formula & space group & method & enthalpy of formation [eV atom⁻¹] \\
\hline
Zr4CrC2N3 & I4/mmm & r²SCAN & -1.4 \\